First-principles data

crystal; symmetry; system; method; remark; result
Sc4IrAg2Zn; R-3m; -; OFR2; -; DOS within ~0.2 eV of EF 0.665 states/eV per atom
Sc2NiCu2; I4/mmm; -; r2SCAN+rVV10; -; DOS within ~0.2 eV of EF 0.463 states/eV per atom
Co2S; Cmcm; sheared by +4.5% between the [001] and [100] axes; r2SCAN+D3(BJ); -; "DOS within ~0.2 eV of EF 0.874 states/eV per atom; strain energy 11.19 meV per atom; shear stress 5.812 GPa"
V3Ru2; P4/mmm; -; DFT-r2SCAN; -; DOS within ~0.2 eV of EF 1.026 states/eV per atom
Sn6CuTeSe; P-6; -; HISS+SOC; -; DOS within ~0.2 eV of EF 0.397 states/eV per atom
FeCoSi; P3m1; -1% biaxial strain in the (11-20) plane; MGGAC; -; "DOS within ~0.2 eV of EF 0.236 states/eV per atom; spin polarization near the Fermi level 86.89 %; maximum local spin moment 2.917 μ_B"
PuSi; F-43m; -; DFT-r2SCAN; not the ground state; "DOS within ~0.2 eV of EF 5.276 states/eV per atom; avg. Fermi velocity vF 0.735 10⁵ m/s; spin polarization near the Fermi level 78.19 %; maximum local spin moment 5.092 μ_B; energy relative to the Pnma phase 1434 meV per atom"
CoPtNi2Si4; Pm; -1% uniaxial strain along [100]; MS2; -; DOS within ~0.2 eV of EF 0.261 states/eV per atom
Fe6PtPdAg2; P4mm; -; DFT-r2SCAN; -; "DOS within ~0.2 eV of EF 0.660 states/eV per atom; spin polarization near the Fermi level -60.70 %; maximum local spin moment 3.228 μ_B"
W3Pt; Pm-3n; +2% (001) biaxial strain, out-of-plane dimension fixed; DFT-r2SCAN; -; "DOS within ~0.2 eV of EF 0.916 states/eV per atom; strain energy 28.64 meV per atom; half-trace of the in-plane stress tensor (compression negative) 13.89 GPa"
Sr2MgAl3; Cm; -; DFT-r2SCAN; -; "DOS within ~0.2 eV of EF 0.429 states/eV per atom; Hill shear modulus 27.88 GPa; isotropic Young's modulus in the Voigt–Reuss–Hill (VRH) scheme 67.96 GPa; isotropic Poisson ratio (VRH) 0.219; vL (polycrystal) 5.178 km s⁻¹; transverse sound velocity vt of the polycrystalline aggregate 3.107 km s⁻¹"
Cu2Al5; I4/mmm; under biaxial strain of -0.75% in the (100) plane; DFT-r2SCAN; -; "DOS within ~0.2 eV of EF 0.340 states/eV per atom; strain energy 1.068 meV per atom; half-trace of the in-plane stress tensor (compression negative) -1.480 GPa"
Co4Al3Si; P4/mmm; 2.5 GPa; DFT-HSE06; -; "DOS within ~0.2 eV of EF 0.140 states/eV per atom; spin polarization near the Fermi level 28.92 %; maximum local spin moment 0.958 μ_B"
Li2CaZrAs4; P4mm; +1.5% biaxial strain in the (110) plane, other dimensions held; DFT (LDA); -; DOS within ~0.2 eV of EF 0.344 states/eV per atom
LaAu; Pnma; -; optB88-vdW; -; DOS within ~0.2 eV of EF 0.874 states/eV per atom
V6WPd; I4/mmm; -; r2SCAN+D3(BJ)-ATM; -; DOS within ~0.2 eV of EF 0.759 states/eV per atom